DFT results

Formula	System	Theory	Remark	Surface energy (mean of both faces, relative to the equally strained crystal) [J m-2]	E − E_bulk(monoclinic P21/c, unstrained) [meV per cation]	Total energy of the uncleaved crystal at matching strain relative to that of undeformed monoclinic bulk (space group P21/c) [meV per cation]	Magnitude of the vacuum-level offset between the two faces [eV]
antipolar o-HfO₂ (001) film (Pbca, freestanding, 6 cation layers thick)	indexing cell 10.0 × 5.2 × 5.0 Å, biaxial strain: +1.5%, adsorbates: none	PBEsol on r2SCAN+rVV10 geometries	not checked against measurements	1.82	572.1	63.8	0.00
freestanding ZrO₂ membrane with (110) faces and 8 cation layers, derived from the polar oIII polymorph (Pca2_1)	polar c direction, ε_∥ = +1.5% (biaxial), both faces bare	PBEsol on r2SCAN+rVV10 geometries	not checked against measurements	1.46	512.4	76.8	0.00